1. bare silicon (001) surface with a 2×1 reconstruction, band of the antisymmetric C-H stretch of CH3 bonded to Si (2 modes per cell) at the reacting site after the step SiH3CH3(g) → SiH2CH3* + H* (at neighbouring atoms of two dimers in one row (bare Ge and bare Ge)), 2.4 nm² cell: r2SCAN+rVV10 (remark: the product may have lower forms) harmonic frequency ω of the band's lowest-frequency mode 3091 cm-1, harmonic vibrational frequency of the band's highest mode 3103 cm-1